An O atom (bonded to 4 Zn; 2.49 Å from the defect) at an O vacancy (charge +2; the missing O was bonded to 1 In and 3 Zn; nearest metals Zn at 1.7 Å, In at 2.0 Å, Zn at 2.6 Å, Zn at 3.1 Å and Zn at 3.2 Å) in a-InZnO (In:Zn = 1:3) was studied in HSE06 on r²SCAN geometries (remark: such values missed their lab check; a learned potential made the glass), where its ¹⁷O quadrupolar coupling constant C_Q equals 3.17 MHz. 1T-HfS2 monolayer, free-standing, with adjacent upper-face and lower-face S vacancies at minimum separation and one Ni atom was studied in RPBE on r²SCAN+rVV10 geometries (remark: the same calculation in r2SCAN+rVV10 missed its lab check), where its binding energy at the most stable site, relative to the free atom (positive = bound) equals 4.54 eV, its transition-state energy for penetration relative to the free atom equals -3.12 eV, its relative energy of the deepest site (zero: adatom on pristine sheet) equals -0.89 eV and its transition-state energy for passing through the sheet, relative to an adatom on the pristine sheet equals 0.53 eV. Within B3LYP-D4/C-PCM, the first TS on the Si–O cleavage pathway for F⁻ attack on the SiO2 model cluster Si(OSiH3)2(OH)-OH in aqueous solution (3 further explicit waters, etchant at 1 mol/L, associative path; at this point: Si-F forms) is found to have a d(Si–O) for the bond to the leaving group of 1.653 Å, a magnitude of the imaginary vibrational frequency of 124 cm-1, a length of the forming Si–F bond of 2.132 Å and an angle θ between the incipient bond and the bond to the leaving group (LG) of 84 deg. the CH4/Si(100) adsorption system, bare p(2×2) substrate with buckled dimers (0.85 intact molecules per nm²) was studied in RPA+rSE@PBEsol//r²SCAN+rVV10 (remark: the same calculation in CCSD(T)-corrected RPA+rSE missed its lab check), where its adsorbate binding energy Eb (more negative = stronger binding) equals -0.16 eV. An O atom (neighbours Zn at 1.91 Å (which has 4 O), In at 2.15 Å (5 O), In at 2.35 Å (6 O), In at 2.43 Å (6 O); 2.79 Å from the defect) at an O vacancy (charge +2; the missing O was bonded to 2 In and 2 Zn; nearest metals Zn at 1.9 Å, In at 2.2 Å, In at 2.3 Å, Zn at 2.6 Å and Ga at 3.2 Å) in amorphous In-Ga-Zn-O (In:Ga:Zn = 5:1:6) (spectral broadening 1 eV, measured ZnO peak used as the energy calibration standard) was studied in r²SCAN with a full core hole (remark: not checked against measurements; a learned potential made the glass), where its absolute height of the 1st of 4 peaks in the oxygen K-edge absorption spectrum equals 1.08 Mb, its σ_abs at O K-edge peak 2 of 4 equals 0.71 Mb, its O K-edge absorption cross section at the 3rd of 4 peaks equals 0.41 Mb and its O K-edge XAS peak cross-section (peak 4 of 4) equals 0.37 Mb. the gas-phase dissociative ionization e⁻ + Ru(CO)3(N2) → Ru(CO)3⁺ + N2 + 2 e⁻ was studied in ωB97M-V//ωB97X-D3(BJ) (remark: not checked against measurements; unsure, as CCSD(T) disagrees), where its 0 K thermochemical threshold energy equals 7.96 eV. a freestanding (011)-oriented ZrO2 thin film 8 cation layers thick, cut from the ferroelectric orthorhombic Pca2_1 phase (polarization along c, H2O adsorbed on both sides, 4 per side per 38 Å² surface cell) was studied in LDA on r²SCAN+rVV10 geometries (remark: not checked against measurements; includes the effect of the field from its faces' net charge), where its slab energy in excess of the bulk crystal and free H2O at 0 K, divided by the total area of both surfaces equals -0.835 J/m2 and its excess energy over the bulk monoclinic (P21/c) polymorph and free H2O molecules at 0 K equals -206.4 meV per cation. Ni2In3 in P-3m1 ((10-11) top surface, current along [-12-10], single crystal with fully diffuse surfaces) was studied in r²SCAN + a Boltzmann size-effect model (remark: not checked against measurements; its bulk resistivity comes from a calculation that missed its lab check), where its 295 K resistivity of a square nanowire, 5 nm × 5 nm cross-section equals 31.1 μΩ cm, its 295 K resistivity of a square nanowire, 10 nm × 10 nm cross-section equals 18.7 μΩ cm and its 295 K resistivity of a square nanowire, 20 nm × 20 nm cross-section equals 12.3 μΩ cm. An interstitial Ru atom (Ru_{i}) in ZB gallium arsenide was studied in DD-RSH-CAM (remark: a lower state may be missing; a charge may not be stable; this method missed its lab check), where its most positive stable charge equals 2 e. wurtzite Ga0.750Sc0.250N, 180° domain wall, (11-20) wall plane (armchair-type inversion domain boundary, one disorder realization with 240 sites) was studied in r²SCAN on r²SCAN+rVV10 geometries (remark: not checked against measurements), where its γDW equals 283 mJ/m² and its mean barrier for sideways motion of the flat domain wall by one step equals 209 mJ/m². Within r²SCAN, Cu on Ta's site in amorphous Ta36Si14N50 (mean over sites) (remark: a learned potential made the glass) is found to have an electrons lost by Cu according to Bader charge analysis of 0.57 e, a Bader atomic volume of Cu of 10.7 Å^3, a Cu magnetic moment of 0.0 μ_B and a shortest Cu–X distance (X = any atom) of 2.00 Å. Within ωB97M-V//PBE0-D3(BJ), the gas-phase reaction Sb(NEt2)3 + NH3 → Sb(NH2)(NEt2)2 + HNEt2 (remark: not checked against measurements) is found to have an enthalpy of reaction at 298 K of 1.9 kJ mol⁻¹, a ΔrG (298 K, 1 bar) of -10 kJ mol⁻¹, a ΔrG (500 K, 1 bar) of -21 kJ mol⁻¹ and a ΔrG (700 K, 1 bar) of -32 kJ mol⁻¹. Si-Si bond cleavage in SiH2(OH)-SiH3 (a cluster model of silicon) by HF in aqueous solution (3 additional explicit H₂O, etchant at 1 mol L⁻¹, associative reaction path) was studied in ωB97M-V/C-PCM//B3LYP-D4 (remark: this method missed its lab check), where its Gibbs free energy of association of the separated reactants into the reactant complex at 25 °C equals 22.3 kJ mol⁻¹, its free-energy difference at 25 °C (first intermediate, an adduct, minus separated reactants) equals 66.5 kJ mol⁻¹, its Gibbs energy change from the separated reactants to transition state 2 (Si–Si bond scission) at 25 °C equals 92.2 kJ mol⁻¹, its G(INT2) − G(separated reactants) at 25 °C (bond broken, new group on the center) equals 82.0 kJ mol⁻¹ and its ΔG of the product complex vs. separated reactants (25 °C) equals -105.7 kJ mol⁻¹. A surface Ta atom (bonded to 5 N, and to N of the adsorbate; 0.4 Å below the adsorbate-free surface's top heavy atom; one of 2 alike) beside intact adsorbed HfCp(NMe2)3 on structurally distorted (100)-oriented cubic TaN with a bare surface (surface coverage 0.65 nm⁻²) was studied in r²SCAN ΔSCF on r²SCAN+rVV10 geometries (remark: its lab check passed, but had no case like this; the thin slab distorts; the surface is metastable, as it has a lower form; the slab is probably too thin, so it may be 0.4 eV off; its calibration, in a metal, may not carry over; a bond of the surface opens), where its Fermi-referenced Ta 4f7/2 XPS binding energy calibrated to a single measured peak equals 23.83 eV. wurtzite-type Al0.75Sc0.25N with magnesium substituted on 8.33% and silicon on 8.33% of the cation sites (relaxed lattice parameters and positions (zero stress), one Al28Sc12Si4Mg4N48 SQS, no configurational averaging) was studied in r²SCAN+rVV10 (remark: the same calculation in HSE06 missed its lab check), where its calculated electronic band gap (counting any defect levels) equals 3.1 eV. A Zn atom (bonded to 5 O; 2.26 Å from the defect) at interstitial H (charge +1; as a hydroxyl; nearest metals Zn at 2.3 Å, Zn at 2.4 Å, Zn at 2.4 Å, In at 2.5 Å and Ga at 3.0 Å) in amorphous In-Ga-Zn-O (In:Ga:Zn = 4:2:3) was studied in r²SCAN (remark: not checked against measurements; a learned potential made the glass; without the cell's charged background, about 0.2 eV higher per unit of positive charge; with the core hole its sign may differ), where its initial-state Zn 1s binding energy relative to the average for zinc in the defect-free film equals -0.21 eV and its change in the atom's initial-state Zn 1s binding energy on introducing the defect equals 0.32 eV. Within r²SCAN-D4//PBE0-D3(BJ), the gas-phase reaction MgCp(OMe) → MgCp + OMe (remark: not checked against measurements) is found to have a bond dissociation energy at 298 K (as an enthalpy) of 367.1 kJ mol⁻¹. Er-doped polar orthorhombic ZrO2 (Pca2₁) with Er on 6.25% of cation sites and charge-compensating vacancies on 1.56% of O sites ((001) film with εxx = εyy = 0% in the film plane, one quasirandom Zr30Er2O63 supercell, monodomain, index 1 for the long axis, index 3 for the polarization direction relative to fluorite) was studied in GGA-PBEsol (remark: not checked against measurements), where its effective piezoelectric coefficient d33,f of a clamped film along the film normal equals -3.83 pm/V. Within TASK, interstitial hydrogen near the interface between amorphous Al2O3 and the underlying amorphous InGaZnO4 (distance to interface 2 = 2.2 Å, in a-InGaZnO4, CN(O) = 1 at q = +1, CN(In) = 1 at q = -1) (remark: one site in one model; one charge is only metastable; the glass itself may hold the carrier; the same calculation in HSE06 missed its lab check) is found to have a Fermi level above the amorphous InGaZnO4 VBM at which charge states +1 and -1 have equal formation energy of 2.52 eV. gaseous SeI3 (name: selenium triiodide) was studied in ωB97M-V//ωB97X-D3(BJ) (remark: not checked against measurements; probably a little low, as the bonds to iodine come out too short), where its EA_v equals 3.03 eV and its vertical detachment energy (VDE) of the anion equals 4.25 eV. Within LAK + defect scattering theory, an interstitial N atom (N_{i}) in Ir-Al compound IrAl in Pm-3m (remark: not checked against measurements; may not be converged with the cell's size; spin-orbit coupling would change it) is found to have a residual resistivity per atomic percent in the dilute limit of 47.9 μΩ cm per at.%. Within harmonic transition-state theory on r²SCAN+rVV10//rev-vdW-DF2, the reaction CH2CCHCCH* → CH2CCH* + CHC* on Mo(111) (remark: the same calculation in rev-vdW-DF2 missed its lab check on barriers) is found to have a lg(k_fwd/s⁻¹) at 200 °C of 6.9, a lg(k_fwd/s⁻¹) at 300 °C of 8.0, a lg(k_fwd/s⁻¹) at 400 °C of 8.8, a 300 °C reverse rate constant per site at unit coverages, log10(k/s⁻¹) of -2.3 and a common logarithm of the reaction probability per molecule striking the surface from the gas at 300 °C of 0.0. Within r²SCAN, Ta replacing Si (Ta_{Si}) in zinc-blende GeSi (chemically ordered cell, net defect charge +1, Ta relaxes to a quasi-interstitial position next to its vacated site) is found to have an on-site force constant of Ta along the softest direction of 12.1 eV/Å², an on-site IFC of Ta (intermediate axis) of 15.6 eV/Å² and a Ta self-force constant along the stiffest principal axis of 17.4 eV/Å². Within GGA-PBEsol, the band of the antisymmetric P-H stretch of PH2 bonded to P (one mode per cell) at the reacting site after the step PH3(g) + H* → PH2* + H2(g) (at a surface P atom; with one H on each dimer) on H-covered In0.5Ga0.5P(001)-2×2 (cell area 1.3 nm²) (remark: the product may have lower forms) is found to have a harmonic vibrational frequency of 2309 cm-1.